First-principles data

According to MACE-MPA-0 (machine-learned potential), spinel CdAl<sub>2</sub>O<sub>4</sub> (Fd-3m, No. 227) has a bulk modulus of 166 GPa.
According to HSE06, a (11-20)-oriented surface of CaZnOS (P6<sub>3</sub>mc, No. 186) (5.6 Å film) has a surface energy of 0.78 J m⁻².
According to r2SCAN, V<sub>Ti</sub><sup>0</sup> (12-fold site) in Ti<sub>6</sub>CoS<sub>2</sub> (titanium cobalt sulfide) (P31m, No. 157) (27-atom cell) has a density of states N(E) averaged over approximately E<sub>F</sub> ± 0.4 eV of 0.762 states/eV per atom.
At the rev-vdW-DF2 level, a freestanding sheet of SnPtSe<sub>4</sub> (tin platinum selenide) (C2/m, No. 12) (1 layer) shows an electron effective mass of 0.44 m₀.